{"formula": "LiFeSi", "sg": "P2_1/m", "case": "double counting: fixed, bands: r2scan, kelvin: 600, wavelength: 5000", "xc": "r2SCAN+DMFT at 600 K with a fixed double counting, paramagnetic, from the conductivity under 0.5 eV", "DMFT plasma frequency from the optical conductivity below 0.5 eV [eV]": 3.50}
{"formula": "Mn3Si", "sg": "I4/mmm", "case": "double counting: fixed, bands: r2scan, kelvin: 600, wavelength: 5000", "xc": "r2SCAN+DMFT at 600 K with a fixed double counting, paramagnetic, from the conductivity under 0.5 eV", "DMFT plasma frequency from the optical conductivity below 0.5 eV [eV]": 4.32}
{"formula": "L12 Fe3Ga", "xc": "r2SCAN+DMFT at 600 K with a fixed double counting, paramagnetic, from the conductivity under 0.5 eV", "DMFT plasma frequency from the optical conductivity below 0.5 eV [eV]": 4.63}
{"formula": "Ti4AlC3", "sg": "P6_3/mmc", "xc": "r2SCAN+DMFT at 600 K, paramagnetic, from the conductivity under 0.5 eV", "DMFT plasma frequency from the optical conductivity below 0.5 eV [eV]": 3.55}
{"formula": "tetragonal spinel CuCr2O4", "case": "double counting: fixed, kelvin: 600, wavelength: 200", "xc": "r2SCAN+DMFT at 600 K with no U on the anions and a fixed double counting, paramagnetic, from the conductivity under 0.5 eV", "remark": "as a metal, which may be false", "DMFT plasma frequency from the optical conductivity below 0.5 eV [eV]": 1.97}
{"formula": "HfMn3", "sg": "P3m1", "xc": "r2SCAN+DMFT at 600 K with a fixed double counting, paramagnetic, from the conductivity under 0.5 eV", "DMFT plasma frequency from the optical conductivity below 0.5 eV [eV]": 4.07}
{"formula": "HoFeCo", "sg": "Imma", "xc": "r2SCAN+DMFT at 600 K with a fixed double counting, paramagnetic, from the conductivity under 0.5 eV", "DMFT plasma frequency from the optical conductivity below 0.5 eV [eV]": 4.24}
{"formula": "Bi5Fe2O12", "sg": "C2/m", "case": "double counting: following, bands: pbesol, kelvin: 600, wavelength: 633", "xc": "PBEsol+DMFT at 600 K with no U on the anions, paramagnetic, from the conductivity under 0.5 eV", "remark": "as a metal, which may be false", "DMFT plasma frequency from the optical conductivity below 0.5 eV [eV]": 1.16}